DFT results

La3YFe4O12 (space group Pm)
functional: r²SCAN+U and HSE06
elastic constant (C44): 103 GPa
elastic constant (C55): 78.0 GPa
elastic constant (C66): 91.3 GPa
elastic constant (C15): 5.4 GPa
elastic constant (C25): -1.0 GPa
elastic constant (C35): 1.1 GPa